Calculated properties

* RuNiPtGa [F-43m]: LDA (remark: doubtful: it includes the strain energy of another functional's geometry) ΔHf -0.06 eV/atom
* InGa4P2As3 [Imm2], -1% uniaxial strain along [010]: PBEsol average volume per atom 22.4 A^3/atom